LaY2AlO6 in R3, Sr substituting for Y (site 1 of 2), 1 in 6 by PBEsol -> net spin moment of the cell 1 μB, largest spin moment on one atom 0.119 μB
Hf3Si3N8 in R3, neutral H interstitial, 28-atom cell by PBE (remark: doubtful) -> net spin moment of the cell 0.319 μB, largest spin moment on one atom 0.039 μB
O3-NaCoO2 in R-3m, neutral Na vacancy, 28-atom cell by PBEsol -> net spin moment of the cell 1 μB, largest spin moment on one atom 0.119 μB
BiSbS3, Pb substituting for Bi in a sheet, 1 in 4 by HSEsol (remark: doubtful) -> net spin moment of the cell 0.998 μB
wurtzite MgTe in P63mc, #186, phosphorus substituting for tellurium (P_{Te}), -0.75% equibiaxial strain parallel to (0001), P doping level 12.5% by WC (remark: doubtful: the moment doesn't fit the electron count, so bands are partly filled on this k-mesh) -> net spin moment of the cell 0.570 μB, largest spin moment on one atom 0.196 μB
NiO in R-3m, neutral O vacancy, 28-atom cell by PBEsol -> net spin moment of the cell 0.000 μB, largest spin moment on one atom 1.263 μB
GaAl3N4 in P-43m, Si substituting for N, 1 in 16 by rSCAN -> net spin moment of the cell 1 μB, largest spin moment on one atom 0.207 μB
wurtzite AlN in P63mc, Mg substituting for Al, 1 in 18 by PBEsol -> net spin moment of the cell 0.924 μB, largest spin moment on one atom 0.136 μB
β-InSe in P63/mmc, #194, phosphorus substituting for selenium (P_{Se}), site fraction 1/16 by PBE0 (remark: doubtful) -> net spin moment of the cell 0.500 μB, largest spin moment on one atom 0.119 μB
PbTiO3 in Pm, In substituting for Pb, 1 in 6 by LDA (remark: doubtful) -> net spin moment of the cell 0.999 μB
Na2CO3 in C2/m, #12, boron substituting for carbon (B_{C}), site fraction 1/8 by r2SCAN+rVV10 -> net spin moment of the cell 1 μB, largest spin moment on one atom 0.218 μB
MnCa6N5 in P63/mcm, #193, neutral nitrogen self-interstitial (N_{i}), cell size N_atoms = 24 by PBEsol -> net spin moment of the cell 3 μB, largest spin moment on one atom 1.519 μB
BaSr2P2O8 in R-3m, neutral Sr vacancy, 26-atom cell by PBE -> net spin moment of the cell 2 μB, largest spin moment on one atom 0.219 μB
Zr3Ge3N8 in C2, #5, gallium substituting for germanium (Ga_{Ge}) (site 2 of 2), site fraction 1/6 by vdW-DF2 -> net spin moment of the cell 1 μB, largest spin moment on one atom 0.234 μB
ZnGeN2 in R3m, #160, silver substituting for zinc (Ag_{Zn}), site fraction 1/7 by PBEsol (remark: doubtful: the moment doesn't fit the electron count, so bands are partly filled on this k-mesh) -> net spin moment of the cell 0.893 μB, largest spin moment on one atom 0.153 μB
cubic AlAs, neutral aluminum-on-arsenic antisite (Al_{As}), cell size N_atoms = 32 by HSE06+D3(BJ) (remark: doubtful) -> net spin moment of the cell 0.250 μB, largest spin moment on one atom 0.020 μB